Computed values

| Compound | Space group | Functional | Remark | Formation energy [eV per atom] |
|---|---|---|---|---|
| Mn₃Fe₄Co intermetallic | C2/m | LDA | doubtful: it includes the strain energy of another functional's geometry | 0.11 |